| formula | symmetry | system | theory | result |
|---|---|---|---|---|
| MoNbTe4 | C2/m | - | r2SCAN+rVV10 | energy of formation -0.3 eV per atom |
| Hg2SiF5 | Cm | - | r2SCAN+rVV10 | interband ε2 (3 eV) 0.04; interband ε2 (5 eV) 0.49 |
| Sn2Ni4CaSr | P-6m2 | 119Sn Mössbauer effect | DFT-r2SCAN | isomer shift against CaSnO3 or SnO2 (Sn) 1.54 mm/s; quadrupole splitting (Sn) -1.87 mm/s; field gradient Vzz (Sn) 22.5 ×10²¹ V/m²; field gradient's asymmetry (Sn) 0.00 |
| PbCoSe2O8 | C2/m | - | r2SCAN+U | electrons per atom (filled shells, Se 4p) 1.4; band centre from the valence band top (filled shells, Se 4p) -6.19 eV; electrons per atom (filled shells, O 2p) 4.9; band centre from the valence band top (filled shells, O 2p) -3.15 eV |
| C7H5LaO7S | P-1 | - | r2SCAN+rVV10 | shear modulus 15.5 GPa; Young's modulus 41.6 GPa; Poisson ratio 0.34; density 2.70 g/cm³; hydrostatic bulk modulus 34.5 GPa; universal anisotropy index 3.8 |
| Fe3Pt4Zn | Pmmm | - | DFT-r2SCAN | field gradient Vzz (Zn) -1.09 ×10²¹ V/m²; field gradient's asymmetry (Zn) 0.30; quadrupole coupling size (Zn) 3.22 MHz; highest NQR line (Zn) 0.949 MHz |
| C19H14F3OP | P-1 | - | r2SCAN+rVV10 | energy of formation -0.2 eV per atom |
| LaMgIn6 | P4/mmm | - | DFT-r2SCAN | field gradient Vzz (La) -0.91 ×10²¹ V/m²; field gradient's asymmetry (La) 0.00; quadrupole coupling size (La) 4.52 MHz; highest NQR line (La) 0.969 MHz; field gradient Vzz (Mg) -0.70 ×10²¹ V/m²; field gradient's asymmetry (Mg) 0.00 |
| TlNa2K3F6 | C2/m | - | DFT-r2SCAN | electrons per atom (filled shells, K 3p) 6.0; band centre from the valence band top (filled shells, K 3p) -11.81 eV; electrons per atom (filled shells, Tl 6s) 1.8; band centre from the valence band top (filled shells, Tl 6s) -2.72 eV; electrons per atom (filled shells, Tl 6p) 0.5; band centre from the valence band top (filled shells, Tl 6p) -3.04 eV |
| SnCl4·5H2O | C2/c | - | DFT-r2SCAN | r2SCAN gap without the coupling 4.00 eV |
| LaMgAl4 | P6/mmm | - | DFT-r2SCAN | width of hyperbolic range 0.00 eV; mean interband ε2 from 800 to 2500 nm 55 |
| FeCs3O4 | Imm2 | - | r2SCAN+U | hole mass (along b) 13 m_e; hole mass (along c) 15 m_e; hole mass (along a) 28 m_e |
| Pd12TaY3 | P4/mmm | - | DFT-r2SCAN | field gradient Vzz (Ta) -5.98 ×10²¹ V/m²; field gradient's asymmetry (Ta) 0.00; quadrupole coupling size (Ta) 459 MHz; highest NQR line (Ta) 98.3 MHz |
| TaAcSr2N4 | Pmn21 | - | DFT-r2SCAN | electrons per atom (filled shells, Ac 6d) 1.7; band centre from the valence band top (filled shells, Ac 6d) -2.26 eV; electrons per atom (filled shells, Ac 5f) 0.4; band centre from the valence band top (filled shells, Ac 5f) -1.67 eV; electrons per atom (filled shells, Ta 5d) 3.1; band centre from the valence band top (filled shells, Ta 5d) -2.52 eV |
| LaPtZn2Si | Imm2 | - | DFT-r2SCAN | resistivity times mean free path along worst axis 15.9 ×10⁻¹⁶ Ω m² |
| InPd3Ba2Sb4 | P-4m2 | - | r2SCAN+rVV10 | unscreened plasma energy of free electrons 3.02 eV; least unscreened plasma energy over polarisations 1.78 eV; lowest plasmon 11.90 eV; sunlight absorbed by an opaque piece 48 %; daylight through a 10 nm film 37 %; width of hyperbolic range 0.00 eV |
| Pd6In2Sb | P-62m | - | DFT-r2SCAN | interband ε2 (3 eV) 9.0; interband ε2 (5 eV) 5.7 |
| C9H4FeN2O4 | P21/c | - | r2SCAN+rVV10 | volume 10 Å³ per atom |
| SnRb2Te2Se | P-1 | - | r2SCAN+rVV10 | volume 41 Å³ per atom |
| Sc10C3Sb4 | I4/mmm | - | DFT-r2SCAN | states at the Fermi level per eV per atom of its element (Sc 3d) 1.06; states at the Fermi level per eV per atom of its element (C 2p) 0.087; states at the Fermi level per eV per atom of its element (Sb 5s) 0.010; states at the Fermi level per eV per atom of its element (Sb 5p) 0.089 |
| gamma′-AlCu3 | - | - | DFT-r2SCAN | unscreened plasma energy of free electrons 8.16 eV; least unscreened plasma energy over polarisations 7.58 eV; plasmonic quality −ε1/ε2 at 633 nm 2.7; sunlight absorbed by an opaque piece 22 %; daylight through a 10 nm film 51 %; mean interband ε2 from 800 to 2500 nm 21 |
| GaLa6Sb2 | P-62m | - | r2SCAN+rVV10 | states at the Fermi level 0.52 per eV per atom |
| InAg6La2 | P-3m1 | - | DFT-r2SCAN | states at the Fermi level per eV per atom of its element (La 5d) 1.08; states at the Fermi level per eV per atom of its element (La 4f) 0.10; states at the Fermi level per eV per atom of its element (Ag 4d) 0.045; states at the Fermi level per eV per atom of its element (In 5s) 0.065; states at the Fermi level per eV per atom of its element (In 5p) 0.45 |
| Th2YCs3Te6 | C2/m | - | r2SCAN+rVV10 | states at the Fermi level per eV per atom of its element (Y 4d) 1.06; states at the Fermi level per eV per atom of its element (Th 6d) 1.55; states at the Fermi level per eV per atom of its element (Th 5f) 0.41; states at the Fermi level per eV per atom of its element (Te 5s) 0.004; states at the Fermi level per eV per atom of its element (Te 5p) 0.089 |